Simulation summary

## restructured a-InGaZnO4 with OH groups after adsorption of 6.9 HF molecules per nm², cell area 1.16 nm²
r2SCAN+rVV10 results
remark: a rebuilt layer, which a real surface needn't reach; one patch of a glass that a learned potential made
q_O from Bader analysis before modification, averaged over surface O that will bond to 1 added H: -1.26 e
mean Bader charge of surface O bonded to 1 added H, after modification: -1.28 e
mean length of the intact back bonds to Ga, In, Zn before the modification (surface O bonded to 1 H of the added atoms): 1.979 Å
mean length of the intact back bonds to Ga, In, Zn after the modification (surface O bonded to 1 H of the added atoms): 2.049 Å